self-trapped holes (a peroxide at charge +2) in amorphous InGaZnO4 of low density (5.53 g/cm³), on atoms within a few Å of an O site at the top of the valence band, originally bonded to Zn at 1.89 Å, Zn at 1.91 Å, In at 2.13 Å | r²SCAN (remark: a learned potential made the glass; not checked against measurements, and a related check on crystals missed; one site in one model; the holes would rather be in the valence band) | (2+/0) transition level below the conduction band: 1.66 eV | (2+/0) transition level above the valence band: -0.41 eV